Formula & Symmetry & Method & Result \\
\hline
alumohydrocalcite (CaAl2(CO3)2(OH)4·4H2O) & - & r²SCAN+rVV10 & incompressibility 56 GPa \\
Cu2 Mo1 Se4 & P-42m, no. 111 & r²SCAN+rVV10 & dE_g/dP -87.9 meV/GPa; computed hydrostatic deformation potential of the gap (dE_g/dlnV) 2.07 eV; computed derivative of the smallest direct gap with respect to ln V -0.39 eV; K 23.6 GPa \\